| formula | space group | system | functional | remark | result |
|---|---|---|---|---|---|
| ordered In0.8Ga0.2P | I-4, no. 82 | - | PET-MAD-S 1.6+D3(BJ) (machine-learned potential) | - | elastic stiffness c44 47.45 GPa; isotropic Poisson ratio (VRH) 0.286; empirical Vickers hardness estimate 5.199 GPa; speed of sound (longitudinal, polycrystalline) 4.948 km s⁻¹; polycrystalline transverse sound velocity 2.707 km s⁻¹; θD from elastic constants 310.8 K |
| Au2Cu2SnBi | I4mm, no. 107 | Ni-on-Au substitution (NiAu) (next to 1 Au, 4 Bi, 4 Cu and 1 Sn), substituted fraction x = 1/10 | PET-OMat-S (machine-learned potential) | - | ΔE_sub 0.1 eV |
| CuPdCo8Ni | Cm, no. 8 | - | PET-OMat-S (machine-learned potential) | - | B0 179 GPa |
| Ni3AgCo2Sn2 | Pm, no. 6 | - | r2SCAN meta-GGA | doubtful | atomic volume 14 Å^3/atom |